{"compound": "PdF2-type nickel fluoride", "space_group": "Pa-3, cubic", "system": "temperature: 300, mass of: F, mass: 58.7", "method": "Boltzmann equation in r2SCAN, with F's mass set to 58.7", "remark": "without scattering by spins", "mean lattice thermal conductivity at 300 K by the Boltzmann equation in r2SCAN, with one element's mass changed [W/(m K)]": 8.57, "lattice thermal conductivity in its best direction at 300 K by the Boltzmann equation in r2SCAN, with one element's mass changed [W/(m K)]": 8.57, "lattice thermal conductivity in its worst direction at 300 K by the Boltzmann equation in r2SCAN, with one element's mass changed [W/(m K)]": 8.57, "ratio of the best direction's lattice thermal conductivity to the worst's at 300 K by the Boltzmann equation in r2SCAN, with one element's mass changed": 1.00, "mean lattice thermal conductivity with one isotope of each element at 300 K by the Boltzmann equation in r2SCAN, with one element's mass changed [W/(m K)]": 8.62, "lattice thermal conductivity along a at 300 K by the Boltzmann equation in r2SCAN, with one element's mass changed [W/(m K)]": 8.57}